## monoclinic NbHf2TiO8 (space group Cm), +1.2% uniaxial strain along [001]
r2SCAN results
d_max from Nb to its first coordination shell: 2.068 Å
strain averaged over the two transverse directions: -0.413 %

## Nb15Co (space group Cmmm), +1.6% uniaxial strain along [010]
r2SCAN results
d_max from Nb to its first coordination shell: 3.345 Å
strain averaged over the two transverse directions: -0.613 %

## monoclinic NbHfSe2Te2 (space group C2/m), +1% biaxial strain in the (100) plane
r²SCAN+rVV10 results
d_max from Nb to its first coordination shell: 2.815 Å
strain along the (100) plane normal: -0.653 %

## orthorhombic Nb11Ta (space group Immm), -0.5% biaxial strain in the (010) plane
r2SCAN results
d_max from Nb to its first coordination shell: 2.903 Å
strain along the (010) plane normal: 0.661 %